Formula & Space group & Case & Theory & Remark & Result \\
\hline
BaZn₂Sb₂ & I4/mmm, No. 139 & - & WC & - & N(E) within ~0.4 eV of EF 0.152 states/eV per atom \\
Ni₃Cd₄ & I4/mmm, No. 139 & - & PET-OMat-S (machine-learned potential) & - & atomic volume 16.1 Å³/atom \\
KZnB₃O₆ & P-1, No. 2 & neutral O vacancy defect (site 4 of 6), 44-atom simulation cell, with respect to the elemental phases & r2SCAN meta-GGA & - & ΔEf 6.18 eV \\
Pt₅Ni₄Cu & P4/mmm, No. 123 & (110) slab, film thickness 5.7 Å & r2SCAN meta-GGA & - & work function 5.18 eV \\
AsSeCl & P2₁/m, No. 11 & ultrathin sheet, 2-layer slab & HSE06+D3 & - & avg. NN distance rNN 2.520 Å; thickness between the outermost atoms 9.653 Å; mean interlayer spacing ⟨d⟩ 6.313 Å \\
RhCoPt2 & R-3m & - & MACE-MPA-0 (machine-learned potential) & - & ΔEf -0.02 eV/atom \\
InGaS2Se & Cmc21 & sheet, 1 layer & HSE06+D3 & - & cleavage energy 0.22 J/m^2 \\
Sc₃AgAl₃Ge₂ & P-62m, No. 189 & (10-10) slab, film thickness 11.7 Å & DFT-LDA & - & N(E) within ~0.2 eV of EF 0.542 states/eV per atom \\
WMo₇ & P4/mmm, No. 123 & - & r2SCAN meta-GGA & - & unit cell dimension a 4.461 Å; unit cell dimension c 6.300 Å \\
V₈O₁₉Br & Cm, No. 8 & - & HSE06 hybrid DFT & - & calculated largest energy gap near the Fermi level 1.329 eV; calculated E_gap (HOMO-LUMO) 1.022 eV; maximum site-projected spin moment 0.699 μ_B \\
SrIn2N2 & P63/mmc & neutral In vacancy, 40-atom cell & DD-RSH-CAM & doubtful: the moment doesn't fit the electron count, so bands are partly filled on this k-mesh & calculated largest energy gap near the Fermi level 0.261 eV; calculated E_gap (HOMO-LUMO) 0.000 eV; cell spin magnetic moment 1.5 μ_B; maximum site-projected spin moment 0.475 μ_B \\
Zr₃TiCo₂Ge₂ & Pm, No. 6 & - & r2SCAN meta-GGA & - & avg. distance from Zr to its 7 NNs 2.758 Å; avg. distance from Ti to its 7 NNs 2.720 Å \\
Ca₂HfO₄ & Pbam, No. 55 & (100) slab, film thickness 14.2 Å & HSE06 hybrid DFT & - & ionisation energy 6.58 eV \\
MgPt2Ni & P4/mmm & neutral Ni vacancy, 32-atom cell & r2SCAN meta-GGA & doubtful & cell spin magnetic moment 8.084 μ_B \\
Ti₄ZnInO₂ & P-6m2, No. 187 & substitutional Pb impurity at the Ti site (site 1 of 2), 1 out of 16 & r2SCAN meta-GGA & - & N(E) within ~0.4 eV of EF 0.610 states/eV per atom \\
In3GaN4 & I-42m & - & BLYP+D3(BJ) & - & atomic volume 15.1 Å³/atom \\
ScAl₂Si & P4/mmm, No. 123 & substitutional Sn impurity at the Al site, 1 out of 16 & r2SCAN+SOC & - & N(E) within ~0.4 eV of EF 0.370 states/eV per atom \\
LaSO & Cmce, No. 64 & (110) slab, film thickness 10.7 Å & HSE06@PBE & - & conduction band minimum below the vacuum level 1.33 eV \\
HfV₆P₄ & P-6m2, No. 187 & neutral antisite vanadium on the P sublattice (9-fold site), 33-atom simulation cell, with respect to the elemental phases & r2SCAN meta-GGA & - & ΔEf 4.46 eV \\
Ba2AuO2Br & R-3m & (11-20) surface, 6.4 Å film & HSE06 hybrid DFT & - & calculated lowest direct bandgap 2.939 eV \\
Rb₂Cd₂SSe₂ & C2/m, No. 12 & - & AM05 & doubtful: it includes the strain energy of another functional's geometry & ΔEf -0.95 eV/atom \\
Hf3V2S10 & C2/m & - & HSE06+D3(BJ) & - & total magnetic moment per atom 0.13 Bohr magnetons per atom \\
AgCu5 & Cmmm & (010) surface, 5.5 Å film & HSE06 hybrid DFT & doubtful: it includes the strain energy of another functional's geometry & surface formation energy 1.44 J/m^2 \\
Sr2RhCuO6 & - & (100) film, about 10 Å thick, with S for the outermost O & DFT (PBEsol) & - & work function 5.65 eV \\